## initially clean Pd(111) after adsorption of 5.1 Br atoms per nm², 0.79 nm² cell
r2SCAN+rVV10 results
remark: its electronic state is in doubt; r2SCAN+rVV10's magnetism here may be an artefact
⟨q_Bader⟩ before modification, surface Pd sites taking up 1 added Br: -0.04 e
post-modification mean Bader charge of surface Pd bound to 1 added Br: 0.08 e
initial mean bond distance to back-bonded Pd neighbours, intact bonds, for surface Pd that takes up 1 added Br: 2.754 angstrom
final mean length of surviving Pd–Pd back bonds at surface Pd coordinated by 1 added Br: 2.751 angstrom

## initially bare tetragonal SrTiO3(001), SrO-ended, after adsorbing 9.9 HF per nm², 1.21 nm² cell
r2SCAN+rVV10 results
remark: a rebuilt layer, which a real surface needn't reach
⟨q_Bader⟩ before modification, surface Ti sites taking up 1 added F: 2.32 e
post-modification mean Bader charge of surface Ti bound to 1 added F: 2.34 e
⟨d(Ti–O)⟩ of the intact back bonds before modification for surface Ti bonded to 1 of the added F atoms: 1.957 angstrom
d_bb(Ti–O), mean over intact back bonds, after modification, surface Ti bonded to 1 added F: 1.930 angstrom

## initially bare Rh(100), after adsorbing 0.9 S per nm², 1.15 nm² cell
r2SCAN+rVV10 results
remark: its electronic state is in doubt
⟨q_Bader⟩ before modification, surface Rh sites taking up 1 added S: -0.04 e
post-modification mean Bader charge of surface Rh bound to 1 added S: 0.06 e
initial mean bond distance to back-bonded Rh neighbours, intact bonds, for surface Rh that takes up 1 added S: 2.650 angstrom
final mean length of surviving Rh–Rh back bonds at surface Rh coordinated by 1 added S: 2.681 angstrom

## (010) face of orthorhombic NiSi (Pnma, b shortest), initially bare, with oxygen adsorbed at an areal density of 14.2 atoms nm⁻², 1.13 nm² cell
r2SCAN+rVV10 results
remark: a rebuilt layer, which a real surface needn't reach; the starting surface has a lower form
⟨q_Bader⟩ before modification, surface Ni sites taking up 1 added O: -0.28 e
post-modification mean Bader charge of surface Ni bound to 1 added O: -0.07 e
⟨d(Ni–Si)⟩ of the intact back bonds before modification for surface Ni bonded to 1 of the added O atoms: 2.309 angstrom
d_bb(Ni–Si), mean over intact back bonds, after modification, surface Ni bonded to 1 added O: 2.235 angstrom

## reorganized form of the bare monoclinic ZrO2 (001) facet after removal of 5.6 O/nm² and addition of 2 Cl in place of each, 1.07 nm² cell
r2SCAN+rVV10 results
remark: a rebuilt layer, which a real surface needn't reach
Bader charge before modification (mean), lifted surface Zr bonded to 6 added Cl: 2.61 e
average Bader charge after modification on lifted surface Zr bonded to 6 added Cl: 2.47 e
Zr–O bond length before modification, averaged over the intact back bonds of raised surface Zr bonded to 6 added Cl: 2.022 angstrom
d_avg of uncleaved zirconium–oxygen back bonds once the surface is modified (lifted surface Zr carrying 6 added Cl): 2.027 angstrom

## α-quartz SiO2(10-10) with 7.6 vicinal silanols per nm², after adsorbing 4.6 HF per nm², 1.31 nm² cell
r2SCAN+rVV10 results
Bader charge before modification (mean), lifted surface O bonded to 1 added H: -1.47 e
average Bader charge after modification on lifted surface O bonded to 1 added H: -1.21 e

## initially bare Co(0001), after adsorbing 19.0 Cl per nm², 0.63 nm² cell
r2SCAN+rVV10 results
remark: a lower structure may exist; a rebuilt layer, which a real surface needn't reach
Bader charge before modification (mean), lifted surface Co bonded to 4 added Cl: -0.02 e
average Bader charge after modification on lifted surface Co bonded to 4 added Cl: 1.16 e
average length of the intact Co–Co back bonds before surface modification, for a lifted surface Co that binds 4 added Cl: 2.463 angstrom
avg. d(Co–Co) of intact backbonds after modification (lifted surface Co bound to 4 added Cl): 2.982 angstrom

## initially bare Cu2O(111), after adsorbing 2.4 HCl per nm², 1.24 nm² cell
r2SCAN+rVV10 results
remark: a rebuilt layer, which a real surface needn't reach
⟨q_Bader⟩ before modification, surface O sites taking up 1 added H: -1.08 e
post-modification mean Bader charge of surface O bound to 1 added H: -1.20 e
⟨d(O–Cu)⟩ of the intact back bonds before modification for surface O bonded to 1 of the added H atoms: 1.801 angstrom
d_bb(O–Cu), mean over intact back bonds, after modification, surface O bonded to 1 added H: 1.884 angstrom